First-principles data

Ca₂NbN₃ (space group C2/c, no. 15) (on the lattice of Sr2NbN3) was studied in r2SCAN, where its theoretical bandgap energy equals 2.57 eV.

Within rVV10, IrZrTe₄ (space group P2/m, no. 10) is found to have a minimum optical phonon frequency ω_min at the Γ point (imaginary modes negative) of -93.71 cm^-1.

Cs₂NiBrCl₅ (space group I4mm, no. 107) (-1.2% biaxial strain in the (001) plane) was studied in HSE06, where its unit-cell parameter a equals 7.376 angstrom, its lattice parameter c equals 10.39 angstrom, its density equals 3.418 g cm⁻³, its mean nearest-neighbor separation equals 2.566 angstrom, its shortest center-to-vertex distance in the Br coordination polyhedron equals 2.376 angstrom and its longest Br–neighbour distance in the first coordination sphere equals 2.376 angstrom.

C₉H₈ClNO₃ (space group P1̄, no. 2) (at 1.5 GPa) was studied in rVV10, where its electron band mass equals 2.51 mₑ.

Cr₂Hf₂C₃ (space group R3m, no. 160) (+2% biaxial strain in the (10-10) plane, other dimensions held) was studied in r2SCAN, where its mean nearest-neighbor separation equals 2.101 angstrom, its shortest center-to-vertex distance in the C coordination polyhedron equals 1.908 angstrom and its longest C–neighbour distance in the first coordination sphere equals 2.343 angstrom.

MnFe₃Co₂Pd₂ (space group Amm2, no. 38) (at 15 GPa) was studied in PBEsol (remark: doubtful), where its net spin moment equals 0.98 μB per atom.

Ca₂B₂SiO₇ (space group P4̄2₁m, no. 113) (-1% uniaxial strain along [100]) was studied in PBEsol, where its strain energy per atom equals 0.826 meV atom⁻¹ and its uniaxial stress (tension positive) equals -2.556 GPa.

Within r2SCAN, Pd₂B (space group P6₃/mmc, no. 194) is found to have a bulk modulus B of 174 GPa.

YHCl2 (space group P63/mmc) (+1% uniaxial strain along [1-100]) was studied in rVV10, where its volume equals 19.8 Å^3/atom.

Within HSE06, W₂TiMoSe₈ (space group Pmm2, no. 25) (remark: doubtful: it includes the strain energy of another functional's geometry) is found to have a formation energy of -0.74 eV/atom.

Within PET-OMAD-S (machine-learned potential), Ga₄Al₂N₅P (space group Cm, no. 8) is found to have a formation energy of -0.66 eV/atom.

Sc₂SnSb (space group Cmcm, no. 63) was studied in r2SCAN+SOC, where its theoretical bandgap energy equals 0.00 eV.

Within GW (G₀W₀@r2SCAN), MgBe₃SeTe₃ (space group R3m, no. 160) is found to have a theoretical minimum direct band gap of 4.124 eV.

Within r2SCAN, Ta₄Co₅P₅ (space group I4̄, no. 82) (at 4 GPa) is found to have a volume of 14.4 Å^3/atom.

Hf₃Mn₂Ag (space group P4/mmm, no. 123) was studied in PBEsol, where its formation energy equals -0.17 eV/atom.

ordered In₀.₂Al₀.₈P₀.₂As₀.₈ (space group R3m, no. 160) was studied in PBEsol, where its formation energy equals -0.39 eV/atom.